DFT results

AlN(0001) at θ(F) = 0.75 ML with respect to top-layer Al, ligand transfer F* + Hacac → acac* + HF, which hands acac to a top Al atom (originally bonded to 3 N and 3 F), 1.33 nm² supercell
functional: r2SCAN+rVV10
remark: other bonds change too; the polar slab has an unscreened field; the product has a lower form
length of the new O-Al bond in the product: 1.74 Å